Simulation summary

## MgCdHgTe3 (P-4m2)
DD-r2SCANH results
calculated minimum direct band gap: 1.622 eV

## Rb2ZrBr6 (I4/m)
DFT (r2SCAN) results
lowest Γ-point phonon frequency excluding acoustic modes (imaginary reported as negative): 16.74 cm-1
direction-averaged optical dielectric constant: 3.230
n_∞ (orientational average): 1.797
n_e − n_o: -0.005